First-principles data

With DFT-HSE06, we obtain for a (11-20) slab of AuGeLa (about 9 Å thick (on the ordered crystal's own axes), with Cd for the outermost Au) a calculated band gap Eg of 0.00 eV.
Calculations on Hf2AlN [R-3m] with HISS yield a calculated band gap Eg of 0.00 eV.
With DFT-HSE06, we obtain for the orthorhombic Ag2GeTe3 (100) surface [Imm2, orthorhombic] (8.9 Å film) a calculated band gap Eg of 1.04 eV. In experiments on bulk Ag2GeTe3 (phase not stated), the band gap is 0.25 eV (electrical).
Calculations on tetragonal NbSe4Y [I4_1/a, tetragonal] with vdW-DF yield a calculated band gap Eg of 0.50 eV.
With DFT-HSE06, we obtain for tetragonal Al4MoNb3 [I4mm, tetragonal] a calculated band gap Eg of 0.00 eV.
With PBEsol+DMFT, we obtain for the orthorhombic Au5Cu6Mn (001) surface [Immm, orthorhombic] (11.8 Å film) a calculated band gap Eg of 0.00 eV.
Calculations on the orthorhombic O4TiV (100) surface [Pmma, orthorhombic] (7.6 Å film) with r2SCAN+rVV10 yield a calculated band gap Eg of 0.00 eV.
Calculations on the rhombohedral Au3Sc4Sn (10-10) surface [R-3m, rhombohedral] (5.6 Å film) with DFT-HSE06 yield a calculated band gap Eg of 0.00 eV.
Calculations on a (0001) slab of Co9Ta2W (about 12 Å thick ({111} on the underlying cubic axes), with Ir for the outermost Co) with OFR2 yield a calculated band gap Eg of 0.00 eV.
With vdW-DF-cx, we obtain for a (100) slab of HfNb2Si2 (about 10 Å thick (on the ordered crystal's own axes), with Ti for the outermost Nb) a calculated band gap Eg of 0.00 eV.
Calculations on the hexagonal AlHfPt (10-10) surface [P-62m, hexagonal] (12.3 Å film) with DFT-HSE06 yield a calculated band gap Eg of 0.00 eV.
Calculations on Hf5ZrRu6 [Cmmm] with DFT-r2SCAN yield a calculated band gap Eg of 0.00 eV.
With r2SCAN+SOC, we obtain for tetragonal BaGeIr [P4/nmm, tetragonal] a calculated band gap Eg of 0.00 eV.
With DFT-HSE06, we obtain for the monoclinic BiCl6CuTl (100) surface [C2, monoclinic] (3.5 Å film) a calculated band gap Eg of 2.30 eV.
With HISS, we obtain for the orthorhombic Cd3Se2Te (100) surface [Imm2, orthorhombic] (13.2 Å film) a calculated band gap Eg of 2.30 eV.
Calculations on the trigonal KLi2LuSb2 (11-20) surface [P-3m1, trigonal] (11.5 Å film) with DFT-HSE06 yield a calculated band gap Eg of 1.27 eV.